At the r2SCAN molecular dynamics level, a knocked-on oxygen atom in MgO in Fm-3m, no. 225 (PKA coordinated by 6 Mg, 184-atom supercell, 0 K, recoil direction [0.2 -0.44 1], 26° from the direction to a bonded neighbor, impact parameter 0.8 Å with the Mg atom 4.6 Å ahead) (remark: this method missed its lab check in oxides; from the kinematics of one head-on collision with a free atom) shows a threshold Xe ion energy for any lasting displacement damage of 106 eV and a knock-on threshold E_th (incident electron energy, any stable defect) of 242 keV.
At the r2SCAN molecular dynamics level, a knocked-on arsenic atom in GaAs in F-43m, no. 216 ([-0.08 -1 -0.75] knock-on in a 144-atom cell at 0 K, 4-fold coordinated by Ga, launched 33° from the vector to a bonded neighbour, initial line of flight passing 0.6 Å from the As atom 4.0 Å ahead) (remark: not checked against measurements; from the kinematics of one head-on collision with a free atom) shows a threshold Xe ion energy for any lasting displacement damage of 25.6 eV and a knock-on threshold E_th (incident electron energy, any stable defect) of 532 keV.
At the r2SCAN molecular dynamics level, a knocked-on nitrogen atom in Si3N4 (beta-Si3N4 lattice, 182 atoms, 0 K, site with 3 Si nearest neighbours and on no triad axis, [0.1 -0.05 -0.05 1] knock-on at 38° to an outgoing bond vector, extrapolating to pass 1.1 Å from a Si site after 1.4 Å) (remark: not checked against measurements; from the kinematics of one head-on collision with a free atom) shows a threshold Xe ion energy for any lasting displacement damage of 56.5 eV and a knock-on threshold E_th (incident electron energy, any stable defect) of 113 keV.
According to r2SCAN molecular dynamics, a knocked-on silicon atom in Si in Fd-3m, no. 227 (PKA coordinated by 4 Si, 144-atom supercell, 0 K, recoil direction [1 0.28 0.54], 26° from the direction to a bonded neighbor, impact parameter 1.0 Å with the Si atom 2.1 Å ahead) (remark: not checked against measurements; may be too low, as the damage wasn't relaxed; from the kinematics of one head-on collision with a free atom) has a threshold Xe ion energy for any lasting displacement damage of 33.9 eV and a knock-on threshold E_th (incident electron energy, any stable defect) of 209 keV.
At the r2SCAN molecular dynamics level, a knocked-on carbon atom in C in Fd-3m, no. 227 (PKA coordinated by 4 C, 184-atom supercell, 0 K, recoil direction [-1 0.19 0], 47° from the direction to a bonded neighbor, impact parameter 0.7 Å with the C atom 3.5 Å ahead) (remark: not checked against measurements; from the kinematics of one head-on collision with a free atom) shows a threshold Xe ion energy for any lasting displacement damage of 111 eV and a knock-on threshold E_th (incident electron energy, any stable defect) of 162 keV.
According to r2SCAN molecular dynamics, a knocked-on silicon atom in SiGe in F-43m, no. 216 (144-atom cell, T = 0 K, struck atom bound to 4 Ge atoms, initial momentum tilted about 3° from [100] and 53° from the direction of a bonding partner, Ge atom 4.2 Å forward along the recoil axis at a lateral offset of 1.8 Å) (remark: not checked against measurements; from the kinematics of one head-on collision with a free atom) has a threshold Xe ion energy for any lasting displacement damage of 31.0 eV and a knock-on threshold E_th (incident electron energy, any stable defect) of 194 keV.
At the r2SCAN molecular dynamics level, a knocked-on carbon atom in SiC in F-43m, no. 216 (4-fold coordinated by Si, 184 atoms in the cell, 0 K, knock-on direction ≈3° from [100] and 52° from an outward bond vector, C atom 4.3 Å ahead and 0.2 Å off that line) (remark: not checked against measurements; from the kinematics of one head-on collision with a free atom) shows a threshold Xe ion energy for any lasting displacement damage of 58.6 eV and a knock-on threshold E_th (incident electron energy, any stable defect) of 90.5 keV.